## m-hafnium oxide, C<sub>O</sub>-In<sub>Hf</sub>, charge 0, spin 1/2, on the O site with 3 Hf at a mean 2.08 Å, about C1 symmetry, nucleus: O with 1 C at 1.45 Å and 2 Hf at 2.13 to 2.15 Å, 1.45 Å from the atom with the most spin
HSE06 results
isotropic part of the ¹⁷O hyperfine tensor: -7.43 MHz
A<sub>dip</sub>(¹⁷O) (A∥ = A<sub>iso</sub> + 2A_dip): -11.7 MHz
electric quadrupole interaction constant eQV_zz/h of O-17: -8.10 MHz
η<sub>EFG</sub>: 0.81
atomic spin population (Voronoi partitioning): 0.069 electrons
s-projected spin magnetization within the atom's PAW sphere: 0.001 electrons